DFT results

Task: estimate the revPBE result for the ordered Ga₀.₅Al₀.₅P₀.₅Sb₀.₅(11-20) surface in No. 160 (6.2 Å film).
Answer: electron affinity (EA) 4.86 eV

Task: estimate the MACE-MPA-0 (machine-learned potential) result for a neutral Ti vacancy (V(Ti)) in TiSiC₂ in No. 160 (28-atom cell, from the pure elements).
Answer: formation energy 5.31 eV

Q: What does MACE-MPA-0 (machine-learned potential) give for the (010) surface of PdIn2 in I4/mmm (3.7 Å film)?
A: The specific surface energy is 0.59 J m-2.

Q: What does DFT (r2SCAN) give for N substituting for C in CSi3 in R-3m (1 in 8) (remark: doubtful)?
A: The density of electronic states g(E) within roughly 0.4 eV on either side of the Fermi level is 0.177 states/eV per atom.

Task: estimate the r²SCAN+D3(BJ) result for Br substituting for S in 1T-TaS2 in P-3m1 (1 in 18).
Answer: density of electronic states g(E) within roughly 0.4 eV on either side of the Fermi level 0.333 states/eV per atom

Q: What does PET-MAD-S 1.6 (machine-learned potential) give for a substitutional Hf impurity at the Zr site (Hf(Zr)) in ordered Zr₀.₄Ti₀.₆N in No. 166 (1 in 8)?
A: The substitution energy is -0.04 eV.

Task: estimate the DFT (PBE) result for a neutral As vacancy (V(As)) (next to 1 Al) in Ba₃AlAs₃ in No. 64 (28-atom cell) (remark: doubtful: the moment doesn't fit the electron count, so bands are partly filled on this k-mesh).
Answer: total spin magnetic moment of the cell 0.561 μB and max. atomic spin moment ms 0.016 μB

Q: What does DFT (PBEsol) give for Ga₂AlAsN₂ in No. 6?
A: The crystallographic density Dx is 4.947 g cm⁻³, the average distance from each atom to its closest neighbor is 1.998 Å and the avg. distance from As to its 4 NNs is 2.382 Å.